crystal; symmetry; case; theory; remark; result
Si; Fd-3m; Zn on Si's site at the 90° Shockley partial, Burgers vector 1/6⟨112⟩, line along ⟨110⟩, glide plane (111), core structure: glide set, with the double-period reconstruction, one defect per 15.4 Å of line; HSE06 on r2SCAN geometries; the same calculation in r2SCAN missed its lab check; "binding energy to the dislocation (positive if they attract, Fermi level at mid-gap, charge 0 at the core and -1 in the bulk) 0.87 eV; binding energy to the dislocation (positive if they attract, charge 0) 1.22 eV; binding energy to the dislocation (positive if they attract, charge -1) 0.82 eV; binding energy to the dislocation (positive if they attract, charge -2) 0.67 eV"
GaAs; F-43m, no. 216; P on As's site at the As core of the Lomer edge dislocation, Burgers vector 1/2⟨110⟩, line along ⟨110⟩, glide plane (001), core structure: 5/7 ring, one defect per 16.0 Å of line; HSE06 on r2SCAN geometries; "the same calculation in r2SCAN missed its lab check in Si; the crystal between the cell's cores is strongly sheared"; binding energy to the dislocation (positive if they attract, charge 0) 0.30 eV
SiC; P63mc, no. 186; Fe on Si's site at the C core of the basal 30° Shockley partial, 4H polytype, Burgers vector 1/3⟨1-100⟩, line along ⟨11-20⟩, glide plane (0001), core structure: glide set, with its core atoms paired along the line, one defect per 12.3 Å of line; DFT (r2SCAN); "this method missed its lab check in Si; an electronic state is unsure"; "binding energy to the dislocation (positive if they attract, charge -1) 0.93 eV; binding energy to the dislocation (positive if they attract, charge 0) 1.28 eV"
ZnS; F-43m; Cu on Zn's site at the perfect screw dislocation, Burgers vector 1/2⟨110⟩, line along ⟨110⟩, core structure: shuffle set, in the middle of a six-membered ring, one defect per 15.2 Å of line; dielectric-dependent r2SCAN hybrid on r2SCAN geometries; the same calculation in r2SCAN missed its lab check in Si; binding energy to the dislocation (positive if they attract, charge -1) 0.27 eV